DFT results

crystal, space group, functional, bulk modulus K [GPa]
MnAl5, P6322, r2SCAN, 82